Computed values

With r2SCAN, we obtain for ordered Ba0.5Sr0.5Si2O2N2 (P1, No. 1) a maximum squared thickness-shear coupling factor of 2.3 %, a max. e31,f (clamped film) of 0.43 C/m2 and a largest energy harvesting figure of merit e31,f²/ε of 1.9 GPa. With r²SCAN+U and HSE06, we obtain for ZnNiSnF6 (P312, No. 149) a maximum squared thickness-shear coupling factor of 4.1 %, a max. e31,f (clamped film) of 0.62 C/m2 and a largest energy harvesting figure of merit e31,f²/ε of 2.6 GPa. With r²SCAN+rVV10 and HSE06, we obtain for La3MnGaSe7 (P63) a maximum squared thickness-shear coupling factor of 20.8 %, a max. e31,f (clamped film) of 1.55 C/m2 and a largest energy harvesting figure of merit e31,f²/ε of 9.9 GPa. With r2SCAN, we obtain for La4NS3Cl3 (P6_3mc, No. 186) a maximum squared thickness-shear coupling factor of 0.9 %, a max. e31,f (clamped film) of 0.28 C/m2 and a largest energy harvesting figure of merit e31,f²/ε of 0.56 GPa. Calculations on As2Te2O9 (Cc) with r2SCAN yield a maximum squared thickness-shear coupling factor of 2.8 %, a max. e31,f (clamped film) of 0.54 C/m2 and a largest energy harvesting figure of merit e31,f²/ε of 1.9 GPa. With r²SCAN+rVV10 and r²SCAN, we obtain for Ga2Te2S (Imm2, No. 44) a maximum squared thickness-shear coupling factor of 4.8 %, a max. e31,f (clamped film) of 0.20 C/m2 and a largest energy harvesting figure of merit e31,f²/ε of 0.46 GPa. Calculations on ordered Mg0.25Zn0.75Se (I-42m, No. 121) with r2SCAN yield a maximum squared thickness-shear coupling factor of 0.2 %, a max. e31,f (clamped film) of 0.07 C/m2 and a largest energy harvesting figure of merit e31,f²/ε of 0.1 GPa. With r2SCAN, we obtain for ordered Ga0.25Al0.75N (Cm, No. 8) a maximum squared thickness-shear coupling factor of 4.5 %, a max. e31,f (clamped film) of 0.87 C/m2 and a largest energy harvesting figure of merit e31,f²/ε of 8.7 GPa. With r²SCAN and HSE06, we obtain for MnGa2TeS3 (P1) a maximum squared thickness-shear coupling factor of 1.3 %, a max. e31,f (clamped film) of 0.24 C/m2 and a largest energy harvesting figure of merit e31,f²/ε of 0.72 GPa. With r2SCAN, we obtain for thallium iodate (R3m, No. 160) a maximum squared thickness-shear coupling factor of 25.8 % and a max. e31,f (clamped film) of 0.87 C/m2. With r²SCAN+U and HSE06, we obtain for Nd3FeO6 (Cmc2_1, No. 36) a maximum squared thickness-shear coupling factor of 1.1 %, a max. e31,f (clamped film) of 0.31 C/m2 and a largest energy harvesting figure of merit e31,f²/ε of 0.75 GPa. Calculations on BaInGaF6 (P3m1, No. 156) with r2SCAN yield a maximum squared thickness-shear coupling factor of 13.2 %, a max. e31,f (clamped film) of 1.52 C/m2 and a largest energy harvesting figure of merit e31,f²/ε of 9.0 GPa.